Computed values

Compound, System, Functional, Remark, "E_B of occupied level 5 (numbered from the HOMO, degenerate levels grouped) [eV]"
gaseous SiH3F, name: fluorosilane, G0W0@ωB97X-D3(BJ)//ωB97X-D3(BJ), not checked against measurements, 37.3